tetragonal ordered Mg0.8Zn0.2Te (I-4) by HSE => calculated E_g (direct) 3.10 eV